Simulation summary

[G₀W₀@r²SCAN (with r²SCAN's spin-orbit coupling added)] AlInAg2O4 (P-3m1): calculated least direct gap by G0W0 with spin-orbit coupling = 3.22 eV, calculated excess of the least direct gap over the band gap by G0W0 with spin-orbit coupling = 1.09 eV
[r²SCANh] wurtzite-stannite copper zinc silicon sulfide: calculated band gap = 2.53 eV [experiment: band gap = 3.04 eV (orthorhombic, wurtzite-derived)]
[r2SCAN] Ca2Pt9Ge3 (C2/c): energy of formation = -0.68 eV per atom
[HSE06 with spin-orbit coupling] Bi2Ba2O5 (P21/c): excess of the least direct gap over the band gap by HSE06 with spin-orbit coupling = 0.13 eV, narrowing of HSE06's band gap by spin-orbit coupling = 0.11 eV
[r2SCAN] NiSc2Ge (P21/m): bulk modulus = 101 GPa
[r2SCAN] Os2HfSc (Fm-3m): energy of formation = -0.61 eV per atom
[HSE06] PtSr3Sb2 (Pnma): calculated band gap = 0.37 eV
[r2SCAN] PuCe6O12 (R-3): density = 7.18 g/cm³, energy above competing phases = -2 meV/atom, cohesive energy = 6.94 eV/atom, states at Fermi level = 1.33 per eV per atom
[r²SCAN+U+rVV10] TiMnSm2O6 (P21/c): shear modulus = 79 GPa, Young's modulus = 206 GPa
[rev-vdW-DF2] Nb5Te2 (I4/mmm): volume = 21.0 Å³ per atom
[r2SCAN] Al3CoZr2 (R-3m): energy of the cheapest swap of two unlike atoms = 0.11 eV
[r2SCAN] Ag4In3GaSe8O32(1 0 -1) surface (C2/m): surface energy = 0.39 J/m²
[band alignment in G0W0 (on r²SCAN's bands)] CrHoO4Br(0 0 1) surface (C2/m) (remark: 4f levels left out): ionisation energy by G0W0 = 7.88 eV
[r2SCAN] La8MgIr24Ga15 (Cmm2), no spin: volume = 17.7 Å³ per atom
[r2SCAN] AgSc3N (Pm-3m), neutral N vacancy: change of the net moment by a vacancy = -7.09 μB
[r2SCAN] Fe3Ir4 (I4/mmm), partner: Cu(111): work of adhesion to Cu(111) by r2SCAN = 3.61 J/m²